ZnIn2TeS3 [P2/m] was studied in a photodiode's simulation (drift-diffusion, with HSE06's gap and carriers and r²SCAN+rVV10's spectrum) (remark: for evenly absorbed light, since the calculation absorbs none), where its bandwidth (BW) as a photodiode equals 4.64 GHz and its saturation current density J_sat equals 811.0 A/cm².

HgGa₄As₄Se [R3m, #160] was studied in a photodiode's simulation (drift-diffusion, with HSE06's gap and carriers and r²SCAN+rVV10's spectrum), where its bandwidth (BW) as a photodiode equals 46.51 GHz, its bandwidth-efficiency product equals 35.43 GHz, its saturation current density J_sat equals 18757.6 A/cm² and its quantum efficiency under 940 nm illumination equals 76 %.

Within a photodiode's simulation (drift-diffusion, with HSE06's gap and AMSET on r²SCAN's bands), Mg₅Se₄S [Cmc2₁, #36] (wavelength: 355, thickness: 2000, diameter: 80, bias: 5, gap: HSE06, bands: semilocal) (remark: for evenly absorbed light, since the calculation absorbs none) is found to have a bandwidth (BW) as a photodiode of 1.12 GHz and a saturation current density J_sat of 161.8 A/cm².

Within a photodiode's simulation (drift-diffusion, with HSE06's gap and AMSET on r²SCAN's bands), AgBiP₂Se₆ [R-3, #148] is found to have a bandwidth (BW) as a photodiode of 0.42 GHz, a bandwidth-efficiency product of 0.42 GHz, a saturation current density J_sat of 34.0 A/cm² and a quantum efficiency under 355 nm illumination of 100 %.

Within a photodiode's simulation (drift-diffusion, with HSE06's gap and AMSET on r²SCAN's bands), NaAsS₂ [P2₁/c, #14] (remark: for evenly absorbed light, since the calculation absorbs none) is found to have a bandwidth (BW) as a photodiode of 1.08 GHz and a saturation current density J_sat of 167.3 A/cm².

barium tetragermanate-type BaSi₄O₉ [P321, #150] was studied in a photodiode's simulation (drift-diffusion, with HSE06's gap and AMSET on r²SCAN's bands) (remark: for evenly absorbed light, since the calculation absorbs none), where its bandwidth (BW) as a photodiode equals 0.32 GHz and its saturation current density J_sat equals 92.6 A/cm².

Within a photodiode's simulation (drift-diffusion, with HSE06's gap and AMSET on r²SCAN's bands), TlBiP₂Se₆ [P2₁/c, #14] (wavelength: 355, thickness: 2000, diameter: 50, bias: 3, gap: HSE06, bands: semilocal) is found to have a bandwidth (BW) as a photodiode of 0.32 GHz, a quantum efficiency under 355 nm illumination of 100 %, a bandwidth-efficiency product of 0.32 GHz and a saturation current density J_sat of 28.0 A/cm².

Within a photodiode's simulation (drift-diffusion, with HSE06's gap and AMSET on r²SCAN's bands), PbBiO₂I [I4mm, #107] is found to have a bandwidth (BW) as a photodiode of 2.94 GHz, a bandwidth-efficiency product of 2.93 GHz and a saturation current density J_sat of 1365.0 A/cm².

Within a photodiode's simulation (drift-diffusion, with HSE06's gap and carriers and r²SCAN+rVV10's spectrum), Ba₂CeAg₂S₅ [C2/m, #12] (remark: for evenly absorbed light, since the calculation absorbs none) is found to have a bandwidth (BW) as a photodiode of 0.076 GHz and a saturation current density J_sat of 16.0 A/cm².

Ba₆BiP₃ [Pmn2₁, #31] (wavelength: 355, thickness: 2000, diameter: 50, bias: 3, gap: HSE06, bands: semilocal) was studied in a photodiode's simulation (drift-diffusion, with HSE06's gap and AMSET on r²SCAN's bands), where its bandwidth (BW) as a photodiode equals 1.75 GHz, its quantum efficiency under 355 nm illumination equals 100 %, its bandwidth-efficiency product equals 1.75 GHz and its saturation current density J_sat equals 123.3 A/cm².

Within a photodiode's simulation (drift-diffusion, with HSE06's gap and AMSET on r²SCAN's bands), SrPrCuSe₃ [Pnma, #62] is found to have a bandwidth (BW) as a photodiode of 0.98 GHz, a bandwidth-efficiency product of 0.98 GHz, a saturation current density J_sat of 63.9 A/cm² and a quantum efficiency under 355 nm illumination of 100 %.

MgSiO₃ [P-1, #2] was studied in a photodiode's simulation (drift-diffusion, with HSE06's gap and AMSET on r²SCAN's bands), where its bandwidth (BW) as a photodiode equals 0.09 GHz, its bandwidth-efficiency product equals 0.04 GHz, its saturation current density J_sat equals 25.1 A/cm² and its quantum efficiency under 193 nm illumination equals 41 %.

ScGaO₃ [C2/m, #12] (wavelength: 193, thickness: 2000, diameter: 50, bias: 3, gap: HSE06, bands: semilocal, electron mobility: 60) was studied in a photodiode's simulation (drift-diffusion from r²SCAN and HSE06, with an input set by hand) (remark: with an input set by hand), where its bandwidth (BW) as a photodiode equals 4.55 GHz, its quantum efficiency under 193 nm illumination equals 100 %, its bandwidth-efficiency product equals 4.55 GHz and its saturation current density J_sat equals 450.5 A/cm².

CsBeSbSe₃ [Cmc2₁, #36] was studied in a photodiode's simulation (drift-diffusion, with HSE06's gap and carriers and r²SCAN+rVV10's spectrum), where its bandwidth (BW) as a photodiode equals 7.45 GHz, its bandwidth-efficiency product equals 7.43 GHz, its saturation current density J_sat equals 2821.8 A/cm² and its quantum efficiency under 940 nm illumination equals 100 %.

Na2Ge2S5 [Cmcm] was studied in a photodiode's simulation (drift-diffusion, with HSE06's gap and AMSET on r²SCAN's bands) (remark: for evenly absorbed light, since the calculation absorbs none), where its bandwidth (BW) as a photodiode equals 0.37 GHz and its saturation current density J_sat equals 93.5 A/cm².

Within a photodiode's simulation (drift-diffusion, with HSE06's gap and AMSET on r²SCAN's bands), InAlSeS2 [Cmc21] is found to have a bandwidth (BW) as a photodiode of 4.64 GHz, a bandwidth-efficiency product of 4.64 GHz, a saturation current density J_sat of 275.3 A/cm² and a quantum efficiency under 193 nm illumination of 100 %.

Within a photodiode's simulation (drift-diffusion, with HSE06's gap and AMSET on r²SCAN's bands), CsErO₂ [P6₃/mmc, #194] (wavelength: 193, thickness: 1000, diameter: 30, bias: 2, gap: HSE06, bands: semilocal) is found to have a bandwidth (BW) as a photodiode of 9.81 GHz, a quantum efficiency under 193 nm illumination of 100 %, a bandwidth-efficiency product of 9.81 GHz and a saturation current density J_sat of 1544.4 A/cm².

Ag₂MgGeTe₄ [I-4, #82] (wavelength: 780, thickness: 2000, diameter: 20, bias: 3, gap: HSE06, bands: hse06) was studied in a photodiode's simulation (drift-diffusion, with HSE06's gap and carriers and r²SCAN+rVV10's spectrum), where its bandwidth (BW) as a photodiode equals 7.81 GHz, its quantum efficiency under 780 nm illumination equals 100 %, its bandwidth-efficiency product equals 7.81 GHz and its saturation current density J_sat equals 414.8 A/cm².

Within a photodiode's simulation (drift-diffusion, with HSE06's gap and AMSET on r²SCAN's bands), TlPbCuAs2S5 [P-1] (remark: for evenly absorbed light, since the calculation absorbs none) is found to have a bandwidth (BW) as a photodiode of 0.37 GHz and a saturation current density J_sat of 191.9 A/cm².

MgHgZn₂S₄ [I-42m, #121] was studied in a photodiode's simulation (drift-diffusion, with HSE06's gap and AMSET on r²SCAN's bands), where its bandwidth (BW) as a photodiode equals 6.37 GHz, its bandwidth-efficiency product equals 6.37 GHz, its saturation current density J_sat equals 347.5 A/cm² and its quantum efficiency under 355 nm illumination equals 100 %.

clausthalite (PbSe) (wavelength: 850, thickness: 600, diameter: 5, bias: 1.2, gap: HSE06, bands: hse06, shift: 0.11) was studied in a photodiode's simulation (drift-diffusion from r²SCAN+rVV10 and HSE06, with an input set by hand) (remark: with an input set by hand), where its bandwidth (BW) as a photodiode equals 44.32 GHz, its quantum efficiency under 850 nm illumination equals 100 %, its bandwidth-efficiency product equals 44.16 GHz and its saturation current density J_sat equals 55204.5 A/cm².

Y₃Si₆N₁₁ [P4bm, #100] (wavelength: 193, thickness: 2000, diameter: 50, bias: 3, gap: HSE06, bands: semilocal, electron mobility: 20) was studied in a photodiode's simulation (drift-diffusion from r²SCAN and HSE06, with an input set by hand) (remark: with an input set by hand), where its bandwidth (BW) as a photodiode equals 1.36 GHz, its quantum efficiency under 193 nm illumination equals 100 %, its bandwidth-efficiency product equals 1.36 GHz and its saturation current density J_sat equals 122.5 A/cm².

Within a photodiode's simulation (drift-diffusion, with HSE06's gap and carriers and r²SCAN+rVV10's spectrum), Ba2Ag2ThSe5 [C2/m] (remark: for evenly absorbed light, since the calculation absorbs none) is found to have a bandwidth (BW) as a photodiode of 1.904 GHz and a saturation current density J_sat of 526.8 A/cm².

MgZnO2 [Pmc21] was studied in a photodiode's simulation (drift-diffusion, with HSE06's gap and AMSET on r²SCAN's bands), where its bandwidth (BW) as a photodiode equals 8.80 GHz, its bandwidth-efficiency product equals 8.80 GHz, its saturation current density J_sat equals 380.9 A/cm² and its quantum efficiency under 193 nm illumination equals 100 %.